Calculated properties

Q: What does DFT (r2SCAN) give for SrGa2As2 (P2/m, No. 10)?
A: The splitting between the lowest and next conduction bands at the conduction band minimum is 0.24 eV, the minimum energy spacing between the highest and second-highest valence bands near the band edge is 0.38 eV, the minimum eigenvalue of the hole effective-mass tensor is 0.18 m_0, the hole effective mass in the heaviest direction is 1.82 m_0, the energy separation between the VBM and the opposite-spin valence band edge is 0.00 eV and the splitting between the top two valence bands at the VBM is 0.58 eV.

Task: estimate the G₀W₀@r2SCAN, before the exciton result for Ba4ZrTi3O12 (I4mm).
Answer: one-shot GW bandgap before subtracting the exciton binding energy 3.80 eV

Experimentally, SnSe (Pnma) has a band gap of 0.9 eV (approximate).
Task: estimate the G₀W₀@r2SCAN result for alpha-SnSe (Pnma, No. 62).
Answer: G₀W₀ onset energy for fast impact ionization by hot electrons 4.22 eV, calculated G0W0 quasiparticle gap used in the ionisation rate calculation 1.28 eV, G0W0 onset energy for rapid impact ionization by hot holes 3.8 eV and G0W0 electron lifetime at 15 eV above the CBM 0.47 fs

Q: What does DFT (r2SCAN) give for MgSc2O4 (Pnma)?
A: The calculated bandgap energy is 4.35 eV.

Q: What does r2SCAN+U give for Mg3NiO4 (Pm-3m) (remark: without scattering by spins)?
A: The average lattice thermal conductivity of the isotopically pure crystal at 300 K (BTE, r2SCAN+U) is 40.23 W m⁻¹ K⁻¹.

Task: estimate the DFT (r2SCAN) result for Ca2RuIrO6 (P21/c, No. 14).
Answer: heat of formation -1.98 eV atom⁻¹

Task: estimate the DFT (r2SCAN) result for Ta2Co6B (Fm-3m, No. 225).
Answer: mean atomic volume 11.1 Å³ per atom

Q: What does a fit to the RPA's screening (on r2SCAN's bands) give for half-Heusler LiZnAs?
A: The screening parameter μ is 1.21 Å⁻¹.

Q: What does the Boltzmann equation for a metal (r2SCAN, scaled by Ziman's formula, with PBEsol's spin-orbit correction) give for LaSn2 (Cmmm, No. 65)?
A: The r2SCAN Ziman electron-phonon resistivity at 77 K, SOC-corrected where applicable is 9.46 μΩ cm.

Q: What does Boltzmann equation in the hybrid HSE06 give for MgHg4Te5 (I-4m2) (temperature: 300)?
A: The mean relative phonon linewidth at 300 K (BTE, HSE06) is 4.65 %.

Task: estimate the Meep, on r2SCAN with the gap of HSE06 result for ZnAlSbTe (R3m).
Answer: polarization extinction ratio (PER) of the wire grid at 193 nm 18.0 dB and transmission of the wire grid at 193 nm 34 %

Task: estimate the DFT (r2SCAN) result for Fe6Ga2Al (C2/m, No. 12).
Answer: net magnetization 1.68 Bohr magnetons per atom